Computed values

When rhombohedral Ga3B4As7 (R3m) is calculated with PET-OMat-S (machine-learned potential), the Voigt–Reuss–Hill shear modulus is 58.41 GPa, the isotropic Young's modulus in the Voigt–Reuss–Hill (VRH) scheme is 143.3 GPa, the stiffness matrix element C11 is 159.4 GPa, the stiffness matrix element C12 is 41.55 GPa, the stiffness matrix element C13 is 44.30 GPa and the stiffness matrix element C33 is 213.8 GPa. When tetragonal Ir3CuAl4 (P4/mmm) is calculated with MS-B86bl (remark: doubtful: it includes the strain energy of another functional's geometry), the E_form is -0.80 eV/atom.